Li7NbO6 (R3), +2% biaxial strain in the (0001) plane, other dimensions held; r²SCAN; harmonic average of the effective mass of holes over crystal directions: 1.271 m_e